Simulation summary

Sn<sub>6</sub>TeSe<sub>5</sub> (C2/m) was studied in r2SCAN+rVV10, where its bulk modulus K equals 53 GPa.
Within HSE, CsCu<sub>2</sub>F<sub>4</sub> (I4<sub>1</sub>/a) is found to have a calculated energy band gap of 0.00 eV.
Within r²SCAN, Ca2Rh4GaAs3 (P-4m2) is found to have a Ca 3d partial density of states at the Fermi level per eV per Ca atom of 0.32, a Rh 4d partial density of states at the Fermi level per eV per Rh atom of 0.46, a Ga 4s partial density of states at the Fermi level per eV per Ga atom of 0.050, a Ga 4p partial density of states at the Fermi level per eV per Ga atom of 0.41, an As 4s partial density of states at the Fermi level per eV per As atom of 0.022 and an As 4p partial density of states at the Fermi level per eV per As atom of 0.35.
Within r²SCAN, La<sub>2</sub>YIn<sub>3</sub> (P4/mmm) is found to have an interband contribution to ε<sub>2</sub> at 3 eV of 8.8 and an interband contribution to ε<sub>2</sub> at 5 eV of 5.2.
Within r²SCAN, Sr<sub>2</sub>CaPd<sub>6</sub>PtB<sub>2</sub> (R-3m) is found to have an interband contribution to ε<sub>2</sub> at 0.5 eV of 57, an interband contribution to ε<sub>2</sub> at 0.75 eV of 53, an interband contribution to ε<sub>2</sub> at 1 eV of 35, an interband contribution to ε<sub>2</sub> at 1.25 eV of 35, an interband contribution to ε<sub>2</sub> at 1.5 eV of 20 and an interband contribution to ε<sub>2</sub> at 2 eV of 16.
Ti<sub>4</sub>GaGeN<sub>2</sub> (P-6m2) was studied in r²SCAN, where its R at λ = 450 nm equals 50 %, its R at λ = 550 nm equals 55 %, its R at λ = 633 nm equals 52 % and its R at λ = 650 nm equals 51 %.
Within r2SCAN+rVV10, C<sub>13</sub>H<sub>9</sub>N<sub>3</sub>O (Cc) is found to have a formation energy from the elements of 0.03 eV atom⁻¹.
LaNi6Zn6 (Immm) was studied in r²SCAN, where its formation energy from the elements equals -0.25 eV atom⁻¹.
Rb<sub>2</sub>USCl<sub>5</sub> (I4mm) was studied in HSE, where its calculated minimum direct band gap equals 3.16 eV.
Within r²SCAN, Li<sub>4</sub>Pd<sub>3</sub> (I4/mmm) is found to have an unscreened plasma energy of the conduction electrons of 6.73 eV, a minimum unscreened plasma energy over polarizations of 5.52 eV, a first (lowest) plasmon energy of 7.17 eV, a plasmonic figure of merit −ε′/ε″ at 633 nm of 0.69, a solar absorptance of an opaque sample of 31 % and a fraction of daylight transmitted by a 10-nm-thick film of 39 %.
Within r²SCAN, Ce5Si3 (P63/mcm) is found to have a formation energy from the elements of -0.60 eV atom⁻¹.
CaPdZnSi2 (I-4m2) was studied in r²SCAN (remark: metallic, and in good metals electrons carry most of the heat), where its κ<sub>e</sub> (Wiedemann–Franz, 300 K) equals 65 W/(m·K), its K/μ equals 1.86, its v<sub>l</sub> equals 5.79 km s⁻¹, its shear wave velocity equals 3.24 km s⁻¹, its Debye sound velocity v<sub>D</sub> equals 3.61 km s⁻¹, its Θ<sub>D</sub> equals 415 K and its amorphous limit of the lattice thermal conductivity equals 1.0 W/(m·K).
Within r2SCAN+rVV10 shifted to the HSE06 gap, K<sub>2</sub>NbBr<sub>6</sub> (potassium hexabromoniobate(IV)) (P2<sub>1</sub>/c) is found to have a calculated excess of the optical onset over the energy gap of 0.06 eV, an E<sub>onset</sub> (direct absorption, α = 10/μm) of 1.48 eV, an α<sub>direct</sub> at λ = 589 nm of 0.00 per μm and an ideal PCE at 0.5 μm absorber thickness (direct transitions only) of 13.1 %.
Within r2SCAN+rVV10, SmH<sub>2</sub>I (R-3m) is found to have a m<sub>e</sub>* in the ab plane of 0.86 m_0 and a c-axis electron effective mass of 1.6 m_0.
Within r2SCAN+rVV10, C<sub>12</sub>H<sub>10</sub>MgO<sub>5</sub>S (C2/c) is found to have an effective hole mass for density of states calculations of 4.4 m_0, a hole effective density of states (Nv) at 300 K of 2.3e+20 cm^-3 and an E(VB) − E(VB−1) of 0.03 eV.
Re<sub>3</sub>Se<sub>4</sub>Br (P2<sub>1</sub>/c) was studied in r2SCAN shifted to the HSE06 gap, where its n(589 nm, E ⊥ ab) equals 3.24, its real part of the refractive index for E ∥ b at 589 nm equals 3.25 and its refractive index along the a axis at 589 nm equals 3.55.
Within r²SCAN, Li4PdSnO6 (C2) is found to have a convex hull distance ΔE<sub>hull</sub> of 0.0 meV atom⁻¹, a cohesion energy of 4.31 eV atom⁻¹, a ρ of 5.09 g/cm^3 and an E<sub>form</sub> (SOC) of -1.754 eV atom⁻¹.
Within r2SCAN+U shifted to the HSE06 gap, ZrGeMoO<sub>6</sub> (P4<sub>2</sub>nm) is found to have a calculated excess of the optical onset over the energy gap of 0.10 eV, an E<sub>onset</sub> (direct absorption, α = 10/μm) of 3.63 eV, an α<sub>direct</sub> at λ = 589 nm of 1.4 per μm and an ideal PCE at 0.5 μm absorber thickness (direct transitions only) of 14.4 %.
Within r2SCAN+rVV10, KAs<sub>2</sub> (C2/m) is found to have a d<sub>NN</sub>(As–As) of 2.44 angstrom and a shortest K–As bond length of 3.44 angstrom.
BaSn<sub>2</sub>Te<sub>3</sub> (C2/c) was studied in r2SCAN+rVV10 shifted to the HSE06 gap, where its real part of the refractive index for E ∥ b at 589 nm equals 4.02, its RI at 589 nm (along c) equals 5.47 and its RI (589 nm, ⊥ bc plane) equals 5.31.
Within r²SCAN, Mg<sub>3</sub>ZrNi<sub>4</sub> (P4/mmm) is found to have an electric field gradient V<sub>zz</sub> at Zr of 0.47 ×10²¹ V/m², a Zr-site field-gradient asymmetry parameter of 0.00, a magnitude of e²qQ/h at the Zr site of 2.00 MHz and a highest pure quadrupole resonance frequency of zirconium of 0.600 MHz.
Within r2SCAN+U, MnMoF<sub>6</sub> (P-1) is found to have a C24 of 14.9 GPa, a C25 of 0.9 GPa, a C26 of 0.8 GPa, a C34 of 0.0 GPa, a C35 of -1.8 GPa and a C36 of 2.9 GPa.
CrNiAl<sub>2</sub> (P4/mmm) was studied in r²SCAN, where its L* equals 77, its CIELAB a* equals -1, its CIELAB b* equals 5 and its C* (CIELAB color) equals 5.
Within r²SCAN, BaPdCuIn (R3m) is found to have a 400–700 nm absorption cross section per volume of a sphere in water in the small-particle limit of 36 μm²/μm³ and a 700–1350 nm absorption cross section per volume of a sphere in water in the small-particle limit of 6.6 μm²/μm³.
Within r²SCAN, Ti<sub>2</sub>Cu<sub>3</sub>Si (P6<sub>3</sub>/mmc) is found to have a mean atoms-in-molecules (AIM) basin volume for Ti of 11.2 Å^3, a mean atoms-in-molecules (AIM) basin volume for Cu of 13.7 Å^3 and a mean atoms-in-molecules (AIM) basin volume for Si of 15.9 Å^3.
LaCu<sub>2</sub>Zn<sub>4</sub> (I4/mmm) was studied in r²SCAN, where its Zn 3d PDOS per atom integrated over occupied states equals 9.9 and its DOS-weighted average of E − E<sub>F</sub> over occupied Zn 3d states equals -7.70 eV.
Within r²SCAN, Sr<sub>3</sub>Ni<sub>2</sub>Cu<sub>2</sub>P<sub>4</sub> (P-3m1) is found to have a formation energy from the elements of -0.86 eV atom⁻¹.
BaPd<sub>4</sub>As<sub>3</sub> (P4/mmm) was studied in r²SCAN, where its ⟨q<sub>Bader</sub>⟩(Ba) equals 1.36 e, its ⟨q<sub>Bader</sub>⟩(Pd) equals -0.15 e and its ⟨q<sub>Bader</sub>⟩(As) equals -0.26 e.
Within r²SCAN, tetragonal Co2DyGe2 (I4/mmm, tetragonal) is found to have a Re ε<sub>r</sub> at 633 nm wavelength of 2.1 and an ε<sub>2</sub> at 633 nm of 14.
TbHoCl<sub>3</sub> (C2/m) was studied in r2SCAN+rVV10 (remark: 4f levels left out), where its convex hull distance ΔE<sub>hull</sub> equals 0.0 meV atom⁻¹ and its ρ equals 5.66 g/cm^3.
Sr<sub>2</sub>Zn<sub>3</sub>InAl<sub>4</sub> (P-4m2) was studied in r²SCAN, where its electric field gradient V<sub>zz</sub> at Sr equals 2.64 ×10²¹ V/m², its Sr-site field-gradient asymmetry parameter equals 0.32, its magnitude of e²qQ/h at the Sr site equals 19.5 MHz, its highest pure quadrupole resonance frequency of strontium equals 3.22 MHz, its electric field gradient V<sub>zz</sub> at In equals -8.76 ×10²¹ V/m² and its In-site field-gradient asymmetry parameter equals 0.00.
Within r²SCAN, La<sub>4</sub>Pt<sub>2</sub>Ga<sub>5</sub> (P2/m) is found to have a Ga 4s PDOS per atom integrated over occupied states of 1.2, a DOS-weighted average of E − E<sub>F</sub> over occupied Ga 4s states of -6.01 eV, a Ga 4p PDOS per atom integrated over occupied states of 2.0 and a DOS-weighted average of E − E<sub>F</sub> over occupied Ga 4p states of -2.21 eV.